{"compound": "Sr4CdInSnSi", "space_group": "No. 8", "method": "PET-OMAD-S (machine-learned potential)", "shear modulus (Hill average) [GPa]": 19.09, "Young's modulus (Hill average) [GPa]": 47.64, "highest zone-centre vibration of the computed cell [cm⁻¹]": 229.6, "energy of mixing from Sr4CdInSi2 and Sr4CdInSn2 in the Pmm2 structure [meV/atom]": 7.017, "Poisson's ratio (Hill average)": 0.248, "longitudinal speed of sound in a polycrystal [km/s]": 3.498}
{"compound": "ordered Cd0.75Zn0.25Te", "space_group": "No. 26", "method": "bond-order (force field)", "shear modulus (Hill average) [GPa]": 18.53, "Young's modulus (Hill average) [GPa]": 48.33, "Poisson's ratio (Hill average)": 0.304, "longitudinal speed of sound in a polycrystal [km/s]": 3.347, "transverse speed of sound in a polycrystal [km/s]": 1.776, "elastic Debye temperature [K]": 185.6}
{"compound": "Ga5AlAs4Sb2", "space_group": "No. 25", "method": "MACE-MPA-0 (machine-learned potential)", "shear modulus (Hill average) [GPa]": 27.63, "Young's modulus (Hill average) [GPa]": 70.98, "Poisson's ratio (Hill average)": 0.284, "Vickers hardness (empirical estimate) [GPa]": 4.172}
{"compound": "ScRh6Ga5", "space_group": "No. 65", "method": "PET-OMat-S (machine-learned potential)", "shear modulus (Hill average) [GPa]": 59.08, "Young's modulus (Hill average) [GPa]": 158.8, "Poisson's ratio (Hill average)": 0.344, "longitudinal speed of sound in a polycrystal [km/s]": 5.054, "transverse speed of sound in a polycrystal [km/s]": 2.464, "elastic Debye temperature [K]": 338.9}
{"compound": "Ca2BiSb", "space_group": "No. 160", "method": "PET-OMat-S (machine-learned potential)", "shear modulus (Hill average) [GPa]": 15.49, "Young's modulus (Hill average) [GPa]": 40.06, "elastic constant C11 [GPa]": 54.86, "elastic constant C12 [GPa]": 28.37, "elastic constant C13 [GPa]": 17.06, "elastic constant C33 [GPa]": 56.93}
{"compound": "Ba4Pd5Rh3Cd4", "space_group": "No. 8", "method": "PET-OMat-S (machine-learned potential)", "shear modulus (Hill average) [GPa]": 14.57, "Young's modulus (Hill average) [GPa]": 38.16, "highest zone-centre vibration of the computed cell [cm⁻¹]": 196.9, "energy of mixing from BaPd2Cd and BaRh2Cd in the Pmmn structure [meV/atom]": 23.68, "Poisson's ratio (Hill average)": 0.309, "longitudinal speed of sound in a polycrystal [km/s]": 2.704}
{"compound": "ordered Hg0.4Zn0.6Se", "space_group": "No. 44", "method": "Stillinger-Weber (force field)", "shear modulus (Hill average) [GPa]": 23.32, "Young's modulus (Hill average) [GPa]": 61.88, "Poisson's ratio (Hill average)": 0.327, "longitudinal speed of sound in a polycrystal [km/s]": 3.691, "transverse speed of sound in a polycrystal [km/s]": 1.873, "elastic Debye temperature [K]": 214.4}
{"compound": "MgCo4Ga3", "space_group": "R-3m", "method": "PET-OMat-S (machine-learned potential)", "shear modulus (Hill average) [GPa]": 82.10, "Young's modulus (Hill average) [GPa]": 209.3, "elastic constant C11 [GPa]": 280.4, "elastic constant C12 [GPa]": 102.2, "elastic constant C13 [GPa]": 81.16, "elastic constant C33 [GPa]": 303.2}
{"compound": "YZrAs", "space_group": "P4/nmm", "method": "PET-OMAD-S (machine-learned potential)", "shear modulus (Hill average) [GPa]": 53.25, "Young's modulus (Hill average) [GPa]": 133.8, "elastic constant C11 [GPa]": 139.7, "elastic constant C12 [GPa]": 83.23, "elastic constant C13 [GPa]": 50.82, "elastic constant C33 [GPa]": 175.8}
{"compound": "LaCe3Pt16In4", "space_group": "No. 215", "method": "MACE-MPA-0 (machine-learned potential)", "shear modulus (Hill average) [GPa]": 54.93, "Young's modulus (Hill average) [GPa]": 147.4, "highest zone-centre vibration of the computed cell [cm⁻¹]": 216.1, "energy of mixing from CePt4In and LaPt4In in the F-43m structure [meV/atom]": 1.024, "Poisson's ratio (Hill average)": 0.342, "longitudinal speed of sound in a polycrystal [km/s]": 3.892}
{"compound": "BaPbCl4", "space_group": "No. 123", "method": "PET-OMat-S (machine-learned potential)", "shear modulus (Hill average) [GPa]": 10.27, "Young's modulus (Hill average) [GPa]": 27.91, "elastic constant C11 [GPa]": 47.32, "elastic constant C12 [GPa]": 30.29, "elastic constant C13 [GPa]": 20.91, "elastic constant C33 [GPa]": 58.44}
{"compound": "Mg3HfZr2N6", "space_group": "No. 12", "method": "PET-OMat-S (machine-learned potential)", "shear modulus (Hill average) [GPa]": 122.4, "Young's modulus (Hill average) [GPa]": 297.7, "highest zone-centre vibration of the computed cell [cm⁻¹]": 628.1, "energy of mixing from MgHfN2 and MgZrN2 in the R-3m structure [meV/atom]": 0.633, "Poisson's ratio (Hill average)": 0.216, "longitudinal speed of sound in a polycrystal [km/s]": 7.372}
{"compound": "ordered Hg0.4Zn0.6Se0.2S0.4Te0.4", "space_group": "No. 8", "method": "Stillinger-Weber (force field)", "shear modulus (Hill average) [GPa]": 26.46, "Young's modulus (Hill average) [GPa]": 70.57, "highest zone-centre vibration of the computed cell [cm⁻¹]": 419.8, "energy of mixing from Hg2Zn3Se3Te2 and Hg2Zn3S3Te2 in the Cm structure [meV/atom]": -0.179, "Poisson's ratio (Hill average)": 0.334, "longitudinal speed of sound in a polycrystal [km/s]": 4.063}
{"compound": "SrScAs", "space_group": "No. 139", "method": "MACE-MPA-0 (machine-learned potential)", "shear modulus (Hill average) [GPa]": 24.41, "Young's modulus (Hill average) [GPa]": 58.40, "elastic constant C11 [GPa]": 68.91, "elastic constant C12 [GPa]": 31.15, "elastic constant C13 [GPa]": 17.73, "elastic constant C33 [GPa]": 37.03}
{"compound": "Ni2PtF8", "space_group": "No. 12", "method": "MACE-MPA-0 (machine-learned potential)", "remark": "not the ground state", "shear modulus (Hill average) [GPa]": 30.71, "Young's modulus (Hill average) [GPa]": 80.42, "Poisson's ratio (Hill average)": 0.309, "longitudinal speed of sound in a polycrystal [km/s]": 4.426, "transverse speed of sound in a polycrystal [km/s]": 2.327, "elastic Debye temperature [K]": 335.1}
{"compound": "MnPdCo3Ni3", "space_group": "No. 6", "method": "PET-OMat-S (machine-learned potential)", "shear modulus (Hill average) [GPa]": 70.66, "Young's modulus (Hill average) [GPa]": 186.2, "highest zone-centre vibration of the computed cell [cm⁻¹]": 275.7, "energy of mixing from MnPdNi6 and MnPdCo6 in the P-6m2 structure [meV/atom]": 0.068, "Poisson's ratio (Hill average)": 0.317, "longitudinal speed of sound in a polycrystal [km/s]": 5.379}